First-principles data

BiInTe$_3$ (#11), 2D form, 2-layer stack by r2SCAN-L -> electron affinity 4.54 eV
Fr$_2$CrSe$_2$ (#72), In-on-Cr substitution, 1 out of 6 by r2SCAN meta-GGA (remark: doubtful: it includes the strain energy of another functional's geometry) -> substitution energy -0.25 eV